First-principles data

compound  symmetry  case  functional  remark  result
TaWNbAsP2  Cm  -  GGA-PBE  -  density of states within about 0.4 eV of the Fermi level 0.315 states/eV per atom
ordered Ge0.3Si0.7  Imm2  pressurized to 4 GPa  LDA  -  volume 19.4 Å³/atom
Zn2HgS2Te  P3m1  -  PET-OMAD-S (machine-learned potential)  -  volume 23.6 Å³/atom
Ga2AsN3  R3  -  PET-MAD-S 1.6 (machine-learned potential)  -  formation energy 0.03 eV/atom
Li2ZnTiH8  P-1  +1.5% axial strain in the [001] direction  GGA-PBEsol  -  hole mass (harmonic mean over directions) 1.182 m_e; energy relative to the unstrained cell 0.014 meV/atom; uniaxial stress, positive in tension 0.310 GPa
ordered Zn0.5Mg0.5BrI  Pmm2  -  HSE06@PBE  -  computed band gap 3.28 eV
WMoSe4  -  sheet, +3% biaxial strain in its plane  GFN1-xTB (tight binding)  -  lowest optical phonon at the zone centre (negative if imaginary) 83.53 cm⁻¹
GdGaAl2O6  Cm  -  SevenNet-0+D3(BJ) (machine-learned potential)  -  formation energy -2.74 eV/atom
Ag2CdTiO4  P-3m1  -  GGA-PBEsol  -  volume 13.4 Å³/atom
SrSnO2  Cmc2_1  -  LAK  -  computed band gap 1.42 eV
Ga6AlP2As5  R3m  -  SCAN  doubtful: the cell isn't fully relaxed  mean electron effective mass 0.08 m_e
ordered Ta0.75Nb0.25C  C2/m  +0.5% axial strain in the [001] direction  GGA-PBE  -  computed band gap 0.00 eV